Computed values

When (Zn, Hf) co-doped layered hexagonal GaN with 25% Zn and 25% Hf on the cation sites, layers held flat (no applied stress, one SQS realization with cell contents Ga$_{24}$Zn$_{12}$Hf$_{12}$N$_{48}$) is calculated with HSE06 on r2SCAN+rVV10 geometries (remark: this method missed its lab check), the calculated band gap (counting any defect levels) is 2.15 eV. We ran transition-state theory on rev-vdW-DF2//r2SCAN+rVV10 on MoOCl4 adsorbed on bare a-Al$_{2}$O$_{3}$ (in-plane cell area 1.11 nm²) (remark: this method missed its lab check on desorption; one patch of a glass that a learned potential made; the adsorbed molecule has a nearly broken bond) and found that its Arrhenius activation energy of molecular desorption (250 °C) is 1.95 eV, its log10 of the rate constant of molecular desorption in s⁻¹ (150 °C) is -5.6, its log10 of the rate constant of molecular desorption in s⁻¹ (250 °C) is -1.1, its log10 of the rate constant of molecular desorption in s⁻¹ (350 °C) is 1.9 and its log10 of the rate constant of molecular desorption in s⁻¹ (450 °C) is 4.0. We ran LAK on r2SCAN geometries on an O atom (bonded to 1 In, 1 Ga and 2 Zn at 1.83 to 2.52 Å) in amorphous In-Ga-Zn oxide (In:Ga:Zn = 3:1:2) (defect-free, quenched sample 4) (remark: such values missed their lab check; a learned potential made the glass) and found that its quadrupole coupling C_Q of ¹⁷O is 2.49 MHz. When fcc Al(111) under a thin melt-quenched SiO2 layer deposited with about 4 extra O atoms per nm² (areal atomic density of layer 42 nm⁻², 2 samples averaged, 111 Å² periodic surface cell) is calculated with r2SCAN + Boltzmann transport (remark: this method missed its lab check; a learned potential made the layer), the diffuseness 1 - p of electron scattering (share of drift momentum lost, 0 if specular) is 0.880 and the added resistivity times thickness per surface of a thick film is 8.33 μΩ cm nm. When the reaction Zr* + F* + H2(g) → ZrH* + HF(g) at a top Zr atom (originally bonded to already come out onto the surface, 6.4 Å from its site, and has 6 F) on fluorinated monoclinic ZrO2(-111), with 18.0 F per nm² (in a rebuilt form of the surface, 1.33 nm² cell) is calculated with r2SCAN+rVV10 (remark: not checked against measurements; includes a rearrangement of the surface; the surface has many rebuilt forms, and lower ones may exist; the surface is metastable, as it has a lower form), the reaction energy of the ligand's uptake is 2.05 eV. We ran r2SCAN+rVV10//rev-vdW-DF2 on the reaction NH* → H* + N* on Ru(0001) precovered with 9.8 NH per nm² (1.02 nm² cell) (remark: not checked against measurements) and found that its reaction energy (each species adsorbed separately) is 0.37 eV. When gaseous SiH(NMe2)3 (name: tris(dimethylamino)silane (3DMAS)) is calculated with binary-encounter-Bethe (BEB) theory on Hartree-Fock orbitals with an ωB97M-V threshold (remark: not checked against measurements), the peak total electron-impact ionization cross section is 26.3 Å² and the electron energy at the peak of the ionization cross section is 76 eV. When an O atom (bonded to 1 In, 1 Ga and 1 Zn; 3.11 Å from the defect) at interstitial H (charge -1; as H on metal; nearest metals In at 1.8 Å, In at 1.9 Å, Ga at 3.1 Å, Ga at 3.2 Å and Zn at 3.4 Å) in amorphous InGaZnO4 is calculated with LAK on r2SCAN geometries (remark: such values missed their lab check; a learned potential made the glass; usually not the lowest form at this charge; includes a lasting rearrangement of the glass), the quadrupole coupling C_Q of ¹⁷O is 4.75 MHz.